CrMnNi6 (space group P4/mmm) / r²SCAN / μ0M: 1.17 T / P(EF): 18 %
Eu2BiS4 (space group Pnma) / r²SCAN / μ0M: 0.88 T / P(EF): 100 %